{"formula": "bare GaAs(110) surface", "case": "surface As atom (bonded to 3 Ga, and to F of the adsorbate; 0.4 Å below the adsorbate-free surface's top heavy atom) beside reacted F2 (split into F (on As) and F (on Ga)), adsorbate coverage of 0.74 per nm²", "xc": "PBEsol ΔSCF on r²SCAN+rVV10 geometries", "remark": "its lab check passed, but had no case like this; other products may be lower", "core-level As 3d5/2 binding-energy shift (relative to the substrate's own line) [eV]": 1.20}